Computed values

compound & symmetry & system & method & remark & result \\
\hline
chalcopyrite CdSiAs2 & I-42d & - & r²SCAN & - & atomic volume 23.9 A^3/atom \\
PtAlTe$_{4}$ & No. 12 & - & r2SCAN+rVV10 & - & atomic volume 26.1 A^3/atom \\
La$_{2}$Hf$_{2}$O$_{7}$ pyrochlore & - & Hf-on-La antisite defect, in the growth that favours it most & r2SCAN with HSE06 band edges & further charges may be stable & defect formation energy ΔH$_{D}$,q (q = +1, E$_{F}$ = E$_{V}$) -3.62 eV; defect formation energy ΔH$_{D}$,q (q = 0, E$_{F}$ = E$_{V}$) 1.22 eV; defect formation energy ΔH$_{D}$,q (q = -1, E$_{F}$ = E$_{V}$) 6.38 eV; defect formation energy ΔH$_{D}$,q (q = -2, E$_{F}$ = E$_{V}$) 11.37 eV; defect formation energy ΔH$_{D}$,q (q = -3, E$_{F}$ = E$_{V}$) 16.82 eV \\
monoclinic HfO$_{2}$ & No. 14 & pair made of a S atom occupying an O lattice site and an interstitial F atom & HSE & S_O–F_i(+6) can rearrange into a lower defect; S_O–F_i(+6) may not be converged; S_O–F_i can rearrange into a lower defect & net spin moment at charge +6 1 μ_B \\
BaRh$_{2}$Ge$_{4}$S$_{6}$ & No. 61 & interstitial H atom & r2SCAN with HSE06 band edges & further charges may be stable & transition level (+1/-1) above E$_{v}$ 1.40 eV; transition level (+1/-1) below E$_{c}$ 0.66 eV \\
BaTiV$_{2}$O$_{8}$ & No. 164 & neutral missing Ba atom, Ba-rich & r²SCAN & - & E$_{f}$ 10.49 eV \\
molybdenite (MoS$_{2}$) & No. 194 & pair made of an O atom occupying a S lattice site and a Ti atom occupying a Mo lattice site & r²SCAN & - & acceptor level (0/-1) above E$_{v}$ 0.13 eV; double acceptor level (-1/-2) above E$_{v}$ 0.50 eV \\
Rb2Se2 & P-62m & Br on Se's site, site 4h at 1/3 2/3 0.2 & r2SCAN+rVV10 with HSE06 band edges & further charges may be stable & acceptor level (0/-1) above E$_{v}$ 1.07 eV; acceptor level (0/-1) below E$_{c}$ 0.81 eV \\